First-principles data

| Formula | Space group | System | Functional | Calculated band gap [eV] |
|---|---|---|---|---|
| TiIrCu4 | F-43m | +2.4% biaxial strain in the (001) plane, other dimensions held | r2SCAN meta-GGA | 0.00 |